Simulation summary

formula; symmetry; system; method; remark; result
4H-silicon carbide; -; complex formed by an As dopant on a Si site and interstitial H (As_Si–Hᵢ), 4H polytype, charge +1, spin 1/2, on the quasi-cubic site of Si, about Cs symmetry, nucleus: Si with 4 C at 1.87 to 1.88 Å and 1 H at 2.10 Å, 3.23 Å from the atom with the most spin, mean of 2 alike; r²SCAN on HSE06 geometries; this charge is never the stable one; N↑ − N↓ in the atom's Voronoi cell 0.009 electrons
monoclinic HfO2; P21/c; Ti on Hf's site, charge -2, spin 1, about C1 symmetry, nucleus: Hf with 7 O at 2.06 to 2.25 Å, 4.02 Å from the atom with the most spin; PBEsol on HSE06 geometries; -; N↑ − N↓ in the atom's Voronoi cell 0.008 electrons
beta-silicon nitride; -; complex formed by antisite Si on the N sublattice and a N vacancy (SiN–VN), charge +1, spin 1/2, on the N site with 3 Si at a mean 1.73 Å and the N site with 3 Si at a mean 1.74 Å, about C1 symmetry, nucleus: Si with 3 N at 1.73 to 1.74 Å, 3.02 Å from the atom with the most spin; r²SCAN on HSE06 geometries; -; N↑ − N↓ in the atom's Voronoi cell 0.203 electrons
Si (silicon); -; complex formed by C at a substitutional site and S at a substitutional site (CSi–SSi), charge +1, spin 1/2, about C3v symmetry, nucleus: Si with 4 Si at 2.36 Å, 7.19 Å from the atom with the most spin, mean of 3 alike; HSE06 hybrid DFT; sensitive to the k-mesh; "N↑ − N↓ in the atom's Voronoi cell 0.005 electrons; site-projected net spin of p character (PAW sphere) 0.002 electrons"
quartz (silicon dioxide); No. 154; Tc dopant on a Si site (TcSi), charge +2, spin 1/2, about C2 symmetry, nucleus: Tc with 4 O at 1.74 to 1.75 Å, part of the defect and with the most spin; HSE06 hybrid DFT; -; "N↑ − N↓ in the atom's Voronoi cell 0.659 electrons; Ns↑ − Ns↓ in the atom's PAW sphere 0.004 electrons; site-projected net spin of p character (PAW sphere) -0.005 electrons; d-orbital spin population in the atom's PAW sphere 0.648 electrons; f-projected spin magnetization within the atom's PAW sphere -0.001 electrons"